DFT results

Calculations on a recoiling Si atom in SiGe (F-43m) (bonded to 4 Ge, 144-atom cell at 0 K, kicked along [1 1 0.17], 28° from pointing at a bonded neighbour, on a line that passes 0.5 Å from the Si atom 3.9 Å ahead, one trajectory after a recoil of 22.6 eV) with r2SCAN molecular dynamics yield an E_pot(t = 37.47 fs) − E_pot(perfect crystal) of 9.16 eV, an E_pot(t = 55.13 fs) − E_pot(perfect crystal) of 12.22 eV, an E_pot(t = 82.22 fs) − E_pot(perfect crystal) of 16.70 eV, an E_pot(t = 123.35 fs) − E_pot(perfect crystal) of 17.46 eV, an E_pot(t = 187 fs) − E_pot(perfect crystal) of 14.02 eV and an E_pot(t = 277.47 fs) − E_pot(perfect crystal) of 12.71 eV.
With PBEsol, we obtain for the band of the wag of NH2 bonded to Al and Mo (mixed with the twist of NH2 bonded to Al and Mo; one mode per cell) at the reacting site after the step N-H* + MoO2Cl2 → N-MoO2Cl* + HCl on AlN(10-10) with NH2 and H coadsorbed one per site on all first-layer Al and N atoms respectively (0.9 nm² surface cell) (remark: not checked against measurements; the product may have lower forms) an IR intensity per cell with the field normal to the surface of 5.3 km/mol.